Computed values

- orthorhombic Mg<sub>2</sub>PAs<sub>3</sub> (Cmc2<sub>1</sub>): r2SCAN CBM effective mass 0.47 m_0
- SnHg3S4 (P-43m): HSE06 (remark: doubtful) CBM effective mass 0.63 m_0
- orthorhombic CdSrBaP<sub>2</sub> (Cmc2<sub>1</sub>): r2SCAN (remark: doubtful) CBM effective mass 0.22 m_0
- BaTeH6 (C2): AM05 CBM effective mass 0.27 m_0
- CsClF (I4/mmm): PBEsol+D3 CBM effective mass 2.24 m_0
- orthorhombic Al<sub>3</sub>InP<sub>3</sub>Sb (Pmm2): rSCAN CBM effective mass 0.30 m_0
- monoclinic Si<sub>5</sub>GeP<sub>8</sub> (Cc): PBEsol CBM effective mass 0.41 m_0
- rhombohedral COSe (R3m), P = 1 GPa: HISS (remark: doubtful) CBM effective mass 1.20 m_0